Compound & Symmetry & Functional & Mean free-carrier plasma frequency ω$_{pl}$ [eV] \\
\hline
V$_{2}$Al & I4/mmm & r²SCAN, from the Fermi surface & 3.70 \\